| compound | case | functional | remark | result |
|---|---|---|---|---|
| AlH(acac) adsorbed on Al/Cu-terminated η2-CuAl(001) (axes b < c < a) | acac: acetylacetonate | rev-vdW-DF2 | - | longest C-O bond length within the adsorbate 1.50 Å; Al-H bond length within the adsorbate 1.59 Å |
| complexation equilibrium [Ru(C₂O₄)(H₂O)₄](aq) + C₂O₄²⁻(aq) ⇌ [Ru(C₂O₄)₂(H₂O)₂]²⁻(aq) + 2 H₂O | ligand, in any protonation state: oxalate | r2SCAN-D4/SMD//B3LYP-D4 with no outer waters | the same calculation in ωB97M-V/SMD missed its lab check; the method's mean absolute error on like measurements is 10.1 log units | log10 of the binding constant at 25 °C 13.2 |